compound	symmetry	system	theory	remark	result
non-crystalline Al2O3 with 7.2 surface OH groups per square nanometer	-	reaction AlMe3 → AlMe2* + Me* (AlMe3 = trimethylaluminium) at a full inhibitor layer of aniline (bound by aniline + OH* → C6H6N* + H2O; 4.5 per nm²), 1.11 nm² cell, gas at 10 Pa	transition-state theory on HSE06-D3(BJ)//r2SCAN+rVV10	not checked against measurements; from a constrained structure, not a true saddle; in the adsorbed product the ligand only bridges to the surface; one patch of a glass that a learned potential made; the product can fall back, so it assumes a further step that takes 1 s; the slab has a lower form; with estimated vibrations	base-10 logarithm of the per-site net rate in s⁻¹ at 150 °C, assuming no competing reactions -32.6; base-10 logarithm of the per-site net rate in s⁻¹ at 250 °C, assuming no competing reactions -29.4; base-10 logarithm of the per-site net rate in s⁻¹ at 350 °C, assuming no competing reactions -27.2
MoP	P-6m2, no. 187	freestanding 3.02 nm (0001) film, 19 atomic layers, both faces P-terminated, 300 K, current along [1-100]	RPBE on rescaled r2SCAN geometries	not checked against measurements	ballistic Landauer conductance per width 21.4 G₀/nm; ballistic Landauer conductance per cross-sectional area G/A 0.546 ×10¹⁵ S/m²; ballistic conductance per area normalized to the bulk value 0.914; conductivity relative to bulk at the same constant relaxation time 0.685